## NaCl-type ScSe, (001) biaxial strain, ε = -1%
DFT (LDA) results
D(E) averaged from about 0.2 eV below to about 0.2 eV above E_F: 0.559 states/eV per atom
Fermi-surface average of v_F: 6.912 10⁵ m/s
E_strained − E_unstrained: 3.566 meV/atom
average of the two in-plane principal stresses (tension taken as positive): -2.899 GPa

## ordered Sn₀.₅Ge₀.₅ (space group Pmna), -1% strain applied along the [010] axis
DFT (r2SCAN) results
D(E) averaged from about 0.2 eV below to about 0.2 eV above E_F: 0.069 states/eV per atom
E_strained − E_unstrained: 0.806 meV/atom
applied uniaxial stress (σ > 0 for tension): -0.946 GPa

## Cu₃Hg₂Zn (space group P3̄m1)
DFT (PBEsol) results
D(E) averaged from about 0.2 eV below to about 0.2 eV above E_F: 0.234 states/eV per atom

## SrIn2 (space group I41/amd)
vdW-DF-C09 results
D(E) averaged from about 0.2 eV below to about 0.2 eV above E_F: 0.560 states/eV per atom

## TiPtAl (space group P63/mmc)
DFT (r2SCAN) results
D(E) averaged from about 0.2 eV below to about 0.2 eV above E_F: 0.618 states/eV per atom

## RuIr (space group P4/nmm), on the lattice of RuNi
HSEsol results
D(E) averaged from about 0.2 eV below to about 0.2 eV above E_F: 0.621 states/eV per atom
Fermi-surface average of v_F: 8.707 10⁵ m/s

## Ba₂O₆RuTa (space group Fm3̄m)
MN15-L results
D(E) averaged from about 0.2 eV below to about 0.2 eV above E_F: 0.324 states/eV per atom
DOS spin polarization near E_F: -99.90 %
largest local magnetic moment (spin contribution): 0.823 Bohr magnetons

## SiSrZn (space group P6₃/mmc)
DFT (PBEsol) results
D(E) averaged from about 0.2 eV below to about 0.2 eV above E_F: 0.246 states/eV per atom
orientationally averaged unscreened plasma frequency: 2.152 eV
ħω_p,ab: 2.503 eV
ħω_p,c: 1.165 eV
bulk resistivity × MFP, directional mean: 50.03 10⁻¹⁶ Ω m²
ρ_0λ within the basal plane: 38.91 10⁻¹⁶ Ω m²